LaNi2B3 (C2/m), NSP calculation | r2SCAN meta-GGA | density 6.57 g/cm³ | cohesive energy 5.77 eV/atom | states at Fermi level 0.438 per eV per atom
Sc2NiAl (Fm-3m) | r2SCAN meta-GGA | density 4.11 g/cm³ | energy above competing phases 98 meV/atom | cohesive energy 4.49 eV/atom | states at Fermi level 0.54 per eV per atom
pyrite-type rhodium disulfide | DFT (PBE) | density 5.83 g/cm³ | energy above competing phases 72 meV/atom | cohesive energy 4.33 eV/atom | states at Fermi level 0.74 per eV per atom
LaNi3In6 (Pmmn) | r2SCAN meta-GGA | density 8.28 g/cm³ | energy above competing phases 13 meV/atom | cohesive energy 3.60 eV/atom | states at Fermi level 0.42 per eV per atom
LaEr3O3N2 (Cmcm) | DFT (PBE) | density 8.99 g/cm³
MnSO3F2 (P-1) | r2SCAN+U | density 2.88 g/cm³ | energy above competing phases 28 meV/atom
silver tricyanomethanide (Ima2) | r2SCAN meta-GGA | density 2.63 g/cm³ | energy above competing phases 506 meV/atom | cohesive energy 5.46 eV/atom
Cs2AuCrBr6 (I4/mmm) | r2SCAN+rVV10 | density 5.41 g/cm³ | energy above competing phases 98 meV/atom | cohesive energy 3.06 eV/atom
cadmium oxide (Fm-3m) | r2SCAN meta-GGA | density 8.18 g/cm³ [experimental value: density 8.15 g/cm³ (293 K, crystalline)]
iron(II) perrhenate (C2/m) | r2SCAN+U | density 5.12 g/cm³ | energy above competing phases -35 meV/atom
Mn6Ru2Au (I4/mmm) | r2SCAN meta-GGA | density 9.36 g/cm³ | cohesive energy 4.11 eV/atom | states at Fermi level 0.62 per eV per atom
FeWF6 (P-1) | r2SCAN+U | density 5.29 g/cm³ | energy above competing phases -43 meV/atom
ZnFe3O4 (C2/c) | r2SCAN+U | density 6.07 g/cm³ | energy above competing phases 42 meV/atom
YCuTe2 (P-3m1) | r2SCAN meta-GGA | density 6.00 g/cm³ | cohesive energy 4.17 eV/atom
K3Nb3V2O14 (P-3m1) | r2SCAN meta-GGA | density 3.54 g/cm³ | energy above competing phases 63 meV/atom | cohesive energy 5.88 eV/atom
FeCrO4 (P2/c) | r2SCAN+U | density 4.63 g/cm³ | energy above competing phases 206 meV/atom
monoclinic hafnium oxide (P2_1/c) | r2SCAN meta-GGA | density 10.10 g/cm³ | energy above competing phases -389 meV/atom | cohesive energy 7.82 eV/atom [experimental value: density 10.108 g/cm³ (monoclinic, baddeleyite type, 298 K, X-ray density), cohesive energy 7.81 eV per atom (monoclinic, atomization enthalpy at 298 K, thermochemical cycle)]
BaLaZnOsO6 (R3) | r2SCAN meta-GGA | density 8.07 g/cm³ | energy above competing phases 29 meV/atom | cohesive energy 5.61 eV/atom
α-B2O3 (P3121) | r2SCAN meta-GGA | density 2.53 g/cm³ | energy above competing phases -1925 meV/atom | cohesive energy 6.72 eV/atom [experimental value: density 2.56 g/cm³ (B2O3-I (hexagonal)), cohesive energy 6.4718 eV per atom (hexagonal, 0 K)]
gallium monoxide (Imm2) | r2SCAN meta-GGA | density 4.65 g/cm³ | cohesive energy 4.57 eV/atom
TlPdNb2O8 (P-1) | r2SCAN meta-GGA | density 6.97 g/cm³ | energy above competing phases 120 meV/atom | cohesive energy 5.36 eV/atom
La2CuBr (Fm-3m) | r2SCAN meta-GGA | density 6.70 g/cm³ | energy above competing phases 322 meV/atom | cohesive energy 3.84 eV/atom | states at Fermi level 1.05 per eV per atom
Zn3BeS4 (I-42m) | r2SCAN+rVV10 | density 3.85 g/cm³ | energy above competing phases 10 meV/atom | cohesive energy 3.68 eV/atom
MgCo2 (Fd-3m) | r2SCAN meta-GGA | density 5.94 g/cm³ | energy above competing phases 24 meV/atom | cohesive energy 3.70 eV/atom | states at Fermi level 0.67 per eV per atom